DFT results

| crystal | symmetry | case | method | vacuum work function [eV] |
|---|---|---|---|---|
| Mn4Co | No. 166 | (11-20) facet | DFT (r2SCAN) | 4.49 |
| Co2Pt3 | P-3m1 | (0001) surface | DFT (r2SCAN) | 4.95 |